Calculated properties

## BiSF, O dopant on a S site in a sheet, 25% O
r²SCAN results
remark: doubtful
electron affinity: 5.20 eV

## monoclinic HfTeSe4 (P2/m), 2D sheet, 4 layers
vdW-DF2 results
electron affinity: 4.98 eV

## trigonal GaSF (P3m1), 2D sheet, 1 layer
r2SCAN+D3(BJ) results
remark: doubtful
electron affinity: 3.25 eV

## (010) monoclinic IrSnSe surface (P21/c), 9.5 Å film
mTASK results
electron affinity: 4.24 eV